r2SCAN run on melt-quenched amorphous InGaZnO4 (quench rate 270 K/ps), O atom (bonded to 4 Zn; 2.83 Å from the defect) at an O vacancy holding one H (charge -1; as H on metal; the missing O was bonded to 1 In, 1 Ga and 2 Zn; nearest metals Ga at 1.9 Å, Zn at 2.1 Å, In at 2.3 Å, Ga at 2.4 Å and Zn at 2.5 Å) (remark: such values missed their lab check; a learned potential made the glass; metals trap two of the electrons, and in HSE06 such forms are almost never as stable as charge +1) finished: ¹⁷O quadrupolar coupling constant C_Q = -1.93 MHz, quadrupole asymmetry parameter η = 0.67
r2SCAN run on amorphous In-Ga-Zn-O (In:Ga:Zn = 5:1:3), O atom (bonded to 3 In and 1 Zn; to 4 In without the defect; 1.46 Å from the defect) at an O vacancy holding one H (charge +1; as H on metal; the missing O was bonded to 3 In and 1 Zn; nearest metals Zn at 1.6 Å, In at 2.1 Å, In at 2.6 Å, Zn at 3.0 Å and In at 3.0 Å) (remark: such values missed their lab check; a learned potential made the glass; the sign means little, as η is near 1) finished: ¹⁷O quadrupolar coupling constant C_Q = 3.02 MHz, quadrupole asymmetry parameter η = 0.98
LAK on r²SCAN geometries run on amorphous In-Ga-Zn-O (In:Ga:Zn = 2:3:1), O atom (bonded to 2 Ga and 1 Zn at 1.84 to 1.92 Å), defect-free, quenched sample 2 (remark: such values missed their lab check; a learned potential made the glass) finished: ¹⁷O quadrupolar coupling constant C_Q = 4.75 MHz
LAK on r²SCAN geometries run on amorphous Ga-Zn oxide (Ga:Zn = 1:5), O atom (bonded to 3 Zn; 2.92 Å from the defect) at an O vacancy holding one H (charge -1; as H on metal; the missing O was bonded to 1 Ga and 2 Zn; nearest metals Zn at 1.8 Å, Zn at 2.1 Å, Zn at 2.7 Å, Zn at 2.7 Å and Ga at 2.9 Å) (remark: such values missed their lab check; a learned potential made the glass; metals trap two of the electrons, and in HSE06 such forms are almost never as stable as charge +1) finished: ¹⁷O quadrupolar coupling constant C_Q = 2.78 MHz
LAK on r²SCAN geometries run on amorphous In-Ga-Zn-O (In:Ga:Zn = 4:1:1), O atom (bonded to 4 In at 2.15 to 2.22 Å), defect-free, quenched sample 1 (remark: such values missed their lab check; a learned potential made the glass) finished: ¹⁷O quadrupolar coupling constant C_Q = -1.78 MHz
HSE06 on r²SCAN geometries run on amorphous In-Ga-Zn oxide (In:Ga:Zn = 4:2:3), O atom (bonded to 1 In, 1 Ga and 2 Zn; 3.80 Å from the defect) at interstitial H (charge +1; as a hydroxyl; nearest metals Zn at 2.3 Å, Zn at 2.6 Å, Zn at 2.7 Å, In at 2.8 Å and In at 2.8 Å) (remark: such values missed their lab check; a learned potential made the glass) finished: ¹⁷O quadrupolar coupling constant C_Q = -1.75 MHz
r2SCAN run on amorphous In-Ga-Zn-O (In:Ga:Zn = 3:1:2), O atom (bonded to 2 In and 2 Ga; 3.81 Å from the defect) at an O vacancy holding one H (charge +1; as H on metal; the missing O was bonded to 4 In; nearest metals In at 2.1 Å, In at 2.3 Å, In at 2.3 Å, In at 2.5 Å and Ga at 3.5 Å) (remark: such values missed their lab check; a learned potential made the glass) finished: ¹⁷O quadrupolar coupling constant C_Q = 3.76 MHz, quadrupole asymmetry parameter η = 0.50
r²SCAN with semicore states run on amorphous In-Ga-Zn-O (In:Ga:Zn = 2:2:1), O atom (bonded to 1 In, 1 Ga and 1 Zn at 1.86 to 2.09 Å), defect-free, quenched sample 6 (remark: such values missed their lab check; a learned potential made the glass) finished: ¹⁷O quadrupolar coupling constant C_Q = 2.88 MHz
HSE06 on r²SCAN geometries run on amorphous In-Ga-Zn oxide (In:Ga:Zn = 10:1:1), O atom (bonded to 3 In; 3.22 Å from the defect) at interstitial H (charge +1; as a hydroxyl; nearest metals In at 2.5 Å, In at 2.7 Å, Ga at 2.7 Å, In at 2.8 Å and In at 2.9 Å) (remark: such values missed their lab check; a learned potential made the glass; includes a lasting rearrangement of the glass) finished: ¹⁷O quadrupolar coupling constant C_Q = 4.65 MHz
r2SCAN run on amorphous indium gallium oxide with an atomic In:Ga ratio of 2:1, O atom (bonded to 4 In; 3.00 Å from the defect) at interstitial H (charge +1; as a hydroxyl; nearest metals In at 2.4 Å, In at 2.6 Å, In at 2.7 Å, In at 2.7 Å and Ga at 2.9 Å) (remark: such values missed their lab check; a learned potential made the glass) finished: ¹⁷O quadrupolar coupling constant C_Q = 2.84 MHz, quadrupole asymmetry parameter η = 0.57
r²SCAN with semicore states run on amorphous In2O3, O atom (bonded to 3 In at 2.04 to 2.09 Å), defect-free, quenched sample 2 (remark: such values missed their lab check; a learned potential made the glass) finished: ¹⁷O quadrupolar coupling constant C_Q = 5.31 MHz
LAK on r²SCAN geometries run on amorphous In-Ga-Zn-O (In:Ga:Zn = 1:1:4), O atom (bonded to 1 In, 1 Ga and 1 Zn at 1.88 to 2.06 Å), defect-free, quenched sample 1 (remark: such values missed their lab check; a learned potential made the glass) finished: ¹⁷O quadrupolar coupling constant C_Q = 4.56 MHz
LAK on r²SCAN geometries run on amorphous In-Ga-Zn oxide (In:Ga:Zn = 2:1:3), O atom (bonded to 2 In, 1 Ga and 1 Zn at 1.87 to 2.22 Å), defect-free, quenched sample 1 (remark: such values missed their lab check; a learned potential made the glass) finished: ¹⁷O quadrupolar coupling constant C_Q = -2.50 MHz
HSE06 on r²SCAN geometries run on amorphous In-Ga-Zn oxide (In:Ga:Zn = 2:1:2), O atom (bonded to 1 In, 1 Ga and 2 Zn; 3.67 Å from the defect) at interstitial H (charge +1; as a hydroxyl; nearest metals Zn at 2.4 Å, Zn at 2.5 Å, In at 2.8 Å, Ga at 3.0 Å and In at 3.1 Å) (remark: such values missed their lab check; a learned potential made the glass) finished: ¹⁷O quadrupolar coupling constant C_Q = 2.39 MHz
r²SCAN with semicore states run on amorphous indium gallium oxide with an atomic In:Ga ratio of 1:5, O atom (bonded to 3 Ga at 1.87 to 1.97 Å), defect-free, quenched sample 1 (remark: such values missed their lab check; a learned potential made the glass) finished: ¹⁷O quadrupolar coupling constant C_Q = 5.65 MHz
r²SCAN with semicore states run on amorphous In-Ga-Zn oxide (In:Ga:Zn = 1:1:2), O atom (bonded to 1 Ga and 2 Zn at 1.84 to 1.95 Å), defect-free, quenched sample 2 (remark: such values missed their lab check; a learned potential made the glass) finished: ¹⁷O quadrupolar coupling constant C_Q = 3.65 MHz
LAK on r²SCAN geometries run on amorphous In-Zn oxide (In:Zn = 1:5), O atom (bonded to 4 Zn; 2.85 Å from the defect) at an O vacancy holding two H (charge 0; as two H on metals; the missing O was bonded to 1 In and 3 Zn; nearest metals Zn at 2.0 Å, Zn at 2.1 Å, In at 2.4 Å, Zn at 2.6 Å and Zn at 2.6 Å) (remark: such values missed their lab check; a learned potential made the glass) finished: ¹⁷O quadrupolar coupling constant C_Q = 1.62 MHz
HSE06 on r²SCAN geometries run on amorphous Ga-Zn oxide (Ga:Zn = 1:1), O atom (bonded to 2 Ga and 1 Zn; 3.09 Å from the defect) at an O vacancy (charge 0; the missing O was bonded to 1 Ga and 3 Zn; nearest metals Zn at 1.5 Å, Ga at 1.7 Å, Zn at 1.8 Å, Zn at 2.5 Å and Ga at 3.3 Å) (remark: such values missed their lab check; a learned potential made the glass) finished: ¹⁷O quadrupolar coupling constant C_Q = -4.53 MHz
r2SCAN run on amorphous In-Ga-Zn oxide (In:Ga:Zn = 3:1:1), O atom (bonded to 4 In; 3.72 Å from the defect) at interstitial H (charge -1; as a hydroxyl; nearest metals In at 2.7 Å, In at 2.7 Å, In at 3.0 Å, In at 3.3 Å and In at 3.5 Å) (remark: such values missed their lab check; a learned potential made the glass; it may ionize in a larger cell; metals trap two of the electrons, and in HSE06 such forms are almost never as stable as charge +1) finished: ¹⁷O quadrupolar coupling constant C_Q = 2.81 MHz, quadrupole asymmetry parameter η = 0.21
r2SCAN run on amorphous In-Ga-Zn oxide (In:Ga:Zn = 1:3:2), O atom (bonded to 1 In, 1 Ga and 1 Zn; 3.25 Å from the defect) at interstitial H (charge +1; as a hydroxyl; nearest metals Ga at 2.3 Å, Zn at 2.4 Å, Zn at 2.7 Å, Zn at 2.7 Å and Ga at 3.2 Å) (remark: such values missed their lab check; a learned potential made the glass) finished: ¹⁷O quadrupolar coupling constant C_Q = 5.29 MHz, quadrupole asymmetry parameter η = 0.20